Q: What does ωB97X-D3(BJ) give for gaseous MnEt(CO)4 (name: tetracarbonyl(ethyl)manganese)?
A: The smallest manganese–carbon internuclear separation (central atom to ligand) is 1.807 Å, the max. central atom-ligand distance d(Mn-C) is 2.040 Å, the θ_min(C–Mn–C) is 88 ° and the largest carbon–manganese–carbon bond angle is 176 °.